Calculated properties

At the transition-state theory on optB88-vdW//r2SCAN+rVV10 level, the reaction MoOF3* + H2 → MoHOF2* + HF on amorphous HfO$_{2}$ with an OH density of 6.7 per nm², holding the product of O-H* + MoOF$_{4}$ → O-MoOF$_{3}$* + HF (1.19 nm² cell, gas at 10 Pa) (remark: not checked against measurements; an unconfirmed saddle; one patch of a glass that a learned potential made; the precursor's own reaction is doubtful; with estimated vibrations) shows a log10 of the net rate per site in s⁻¹, ignoring competing reactions (150 °C) of -12.6, a log10 of the net rate per site in s⁻¹, ignoring competing reactions (250 °C) of -9.1, a log10 of the net rate per site in s⁻¹, ignoring competing reactions (350 °C) of -6.8 and a log10 of the net rate per site in s⁻¹, ignoring competing reactions (450 °C) of -5.2.

At the transition-state theory on optB88-vdW//r2SCAN+rVV10 level, the reaction Mo(CO)6 → MoC6O6* (in which its C bonds to the surface's N) on bare TiN(100) (1.16 nm² cell, gas at 10 Pa) (remark: r2SCAN+rVV10 missed its lab check on sticking probabilities; the product can fall back, so it assumes a further step that takes 1 s; with estimated vibrations) shows a log10 of the net rate per site in s⁻¹, ignoring competing reactions (150 °C) of -2.9, a log10 of the net rate per site in s⁻¹, ignoring competing reactions (250 °C) of -5.2, a log10 of the net rate per site in s⁻¹, ignoring competing reactions (350 °C) of -6.9 and a log10 of the net rate per site in s⁻¹, ignoring competing reactions (450 °C) of -8.1.

At the transition-state theory on rev-vdW-DF2//r2SCAN+rVV10 level, the reaction O-[C5H10F3Si]* + Ru(EtCp)2 → O-Ru(EtCp)* + [C5H10F3Si]EtCp (Ru(EtCp)2 = bis(ethylcyclopentadienyl)ruthenium) at a full inhibitor layer of (dimethylamino)dimethyl(3,3,3-trifluoropropyl)silane (bound by SiMe2(C2H4CF3)(NMe2) + H* → SiC5H10F3* + C2H7N; 2.1 per nm²), less one molecule per cell, on amorphous SiO2 with 4.1 OH per nm² (1.45 nm² cell, gas at 10 Pa) (remark: not checked against measurements; a higher saddle may lie on the way; an unconfirmed saddle; one patch of a glass that a learned potential made; the separated products may be too high; the slab has a lower form; with estimated vibrations) shows a log10 of the net rate per site in s⁻¹, ignoring competing reactions (150 °C) of -36.9, a log10 of the net rate per site in s⁻¹, ignoring competing reactions (250 °C) of -30.5 and a log10 of the net rate per site in s⁻¹, ignoring competing reactions (350 °C) of -26.1.

At the transition-state theory on r2SCAN+rVV10 level, the reaction Hf(NMe2)4 → Hf(NMe2)3* + NMe2* (Hf(NMe2)4 = tetrakis(dimethylamido)hafnium) at a full inhibitor layer of diethyl disulfide (bound by Et2S2 → 2 C2H5S*; 2.5 per nm²), less one molecule per cell, on bare Ru(0001) (1.57 nm² cell, gas at 10 Pa) (remark: not checked against measurements; the product can fall back, so it assumes a further step that takes 1 s; with estimated vibrations) shows a log10 of the net rate per site in s⁻¹, ignoring competing reactions (150 °C) of -3.6, a log10 of the net rate per site in s⁻¹, ignoring competing reactions (250 °C) of -6.7 and a log10 of the net rate per site in s⁻¹, ignoring competing reactions (350 °C) of -8.8.

At the transition-state theory on r2SCAN+rVV10 level, the reaction Ir(MeCp)(chd) → Ir(chd)* + MeCp* (Ir(MeCp)(chd) = (1,3-cyclohexadiene)(methylcyclopentadienyl)iridium) at a full inhibitor layer of aniline (bound by aniline → C6H6N* + ½ H2; 5.4 per nm²) on clean Cu(111) surface (1.48 nm² cell, gas at 10 Pa) (remark: not checked against measurements; a surface atom is drawn up, over an unknown barrier; from a constrained structure, not a true saddle; the final products' energy is unknown; with estimated vibrations) shows a log10 of the net rate per site in s⁻¹, ignoring competing reactions (150 °C) of -39.6, a log10 of the net rate per site in s⁻¹, ignoring competing reactions (250 °C) of -32.2 and a log10 of the net rate per site in s⁻¹, ignoring competing reactions (350 °C) of -27.1.

According to transition-state theory on r2SCAN+rVV10, the reaction [C3H2N2]H* + Hf(NMe2)4 → [C3H2N2]Hf(NMe2)3* + HNMe2 (Hf(NMe2)4 = tetrakis(dimethylamido)hafnium) at a full inhibitor layer of imidazole (bound by imidazole → C3H3N2* + ½ H2; 6.1 per nm²) on clean W(110) surface (1.48 nm² cell, gas at 10 Pa) (remark: not checked against measurements; with estimated vibrations) has a log10 of the net rate per site in s⁻¹, ignoring competing reactions (150 °C) of -13.2, a log10 of the net rate per site in s⁻¹, ignoring competing reactions (250 °C) of -12.0 and a log10 of the net rate per site in s⁻¹, ignoring competing reactions (350 °C) of -11.1.

At the transition-state theory on HSE06-D3(BJ)//r2SCAN+rVV10 level, the reaction N-H* + HfCp(NMe2)3 → N-Hf(C5H5)(NMe2)2* + HNMe2 (HfCp(NMe2)3 = (cyclopentadienyl)tris(dimethylamido)hafnium) on amorphous Si3N4 with 4.3 NH2 and 4.3 NH per nm² (1.16 nm² cell, gas at 10 Pa) (remark: r2SCAN+rVV10 missed its lab check on sticking probabilities; a lower, reacted state exists; its edge-sharing tetrahedra may be unusually reactive; one patch of a glass that a learned potential made; the slab has a lower form) shows a log10 of the net rate per site in s⁻¹, ignoring competing reactions (150 °C) of 2.8, a log10 of the net rate per site in s⁻¹, ignoring competing reactions (250 °C) of 1.5, a log10 of the net rate per site in s⁻¹, ignoring competing reactions (350 °C) of 0.6 and a log10 of the net rate per site in s⁻¹, ignoring competing reactions (450 °C) of -0.1.

According to transition-state theory on rev-vdW-DF2//r2SCAN+rVV10, the reaction HfCl4 → HfCl3* + Cl* on pristine RuO$_{2}$(110) (1.18 nm² cell, gas at 10 Pa) (remark: this method missed its lab check on sticking probabilities; its electronic state is in doubt; r2SCAN+rVV10's magnetism here may be an artefact) has a log10 of the net rate per site in s⁻¹, ignoring competing reactions (150 °C) of 4.2, a log10 of the net rate per site in s⁻¹, ignoring competing reactions (250 °C) of 4.1, a log10 of the net rate per site in s⁻¹, ignoring competing reactions (350 °C) of 4.1 and a log10 of the net rate per site in s⁻¹, ignoring competing reactions (450 °C) of 4.0.

According to transition-state theory on r2SCAN+rVV10, the reaction Ru(tmm)(CO)3 → RuC6H6O2* + CO* (Ru(tmm)(CO)3 = tricarbonyl(trimethylenemethane)ruthenium) at a full inhibitor layer of butanethiol (bound by BuSH → C4H9S* + ½ H2; 5.0 per nm²) on O-precovered Mo(110) (θ = 0.5 ML, threefold hollows, 2×1 structure) (1.82 nm² cell, gas at 10 Pa) (remark: not checked against measurements; a structure isn't fully relaxed; from a constrained structure, not a true saddle; the final products' energy is unknown; with estimated vibrations) has a log10 of the net rate per site in s⁻¹, ignoring competing reactions (150 °C) of -39.9, a log10 of the net rate per site in s⁻¹, ignoring competing reactions (250 °C) of -32.5 and a log10 of the net rate per site in s⁻¹, ignoring competing reactions (350 °C) of -27.5.